First-principles data

Q: What does mBEEF give for ordered W0.5Mo0.5O3 in R3m?
A: The average electron effective mass is 0.96 m₀.